Calculated properties

| compound | case | theory | remark | energy of removal at the most favourable site found, using surface ligands where any are needed [eV] |
|---|---|---|---|---|
| initially clean a-InGaZnO4 after O → 2 F exchange at 7.7 O sites per nm² | removal of one surface atom as InF3(g), surface unit cell of 1.16 nm² | HSE06//r2SCAN+rVV10 | not checked against measurements; a rebuilt layer, which a real surface needn't reach; an upper bound; one patch of a glass that a learned potential made | 4.56 |
| Br adsorbed on clean Pt(111), coverage 3.7 nm⁻² | removal of one surface atom as PtBr2(g), surface unit cell of 0.80 nm² | RPBE//r2SCAN+rVV10 | not checked against measurements; an upper bound; r2SCAN+rVV10's magnetism here may be an artefact | 3.24 |